Computed values

Formula, Space group, Method, Incompressibility [GPa]
Os3Ir2Be3B, Amm2, r²SCAN, 302
LiLuIn2, Fm-3m, r²SCAN, 50
GeSiP2N6, C2/c, r²SCAN, 268
ZrNi2Si2, I4/mmm, GGA-PBE, 171